Simulation summary

Calculations on CoUPbBaO6 (space group P4/nmm) with DFT (r2SCAN) (remark: doubtful) yield a DOS within ~0.4 eV of E_F of 0.321 states/eV per atom and a spin polarization near the Fermi level of 6.78 %.
Calculations on TaNaF6 (space group P42/mcm) with r2SCAN0+SOC yield a computed band gap E_g of 9.6 eV.
With RS-DDH, we obtain for Rb2GeCl4 (space group C2/m) (on the lattice of Rb2SnCl4) a computed band gap E_g of 4.6 eV.
With DFT (PBEsol), we obtain for ordered Mg0.25Cd0.75Te (space group P21/m) an atomic volume of 27 Å3/atom.
With DFT (r2SCAN), we obtain for SnZr2P (space group P63/mmc) a theoretical density of 6.480 g/cc, a mean NN distance of 2.688 Å, an a of 3.701 Å, a cell parameter along the c axis of 14.35 Å and a ⟨d⟩ from the Sn site to its 6 NNs of 3.034 Å.
With DFT (PBEsol), we obtain for NiPtGe2 (space group Pm) (ε_biax = +2.4% in the (100) plane) a DOS within ~0.4 eV of E_F of 0.307 states/eV per atom, a strain energy E_s of 11.01 meV atom⁻¹ and a mean in-plane stress σ_∥ (positive = tensile) of 4.881 GPa.
With TM, we obtain for Zr3InN2 (space group P63/mmc) (at 12 GPa) a computed band gap E_g of 0.0 eV.
Calculations on Mn4Co2PdNi (space group Amm2) with DFT (PBEsol) (remark: doubtful: the cells may differ in a second way, such as a distortion that only some of them made, so their differences needn't come from the stated change) yield a net magnetization of 2.3 Bohr magnetons per atom.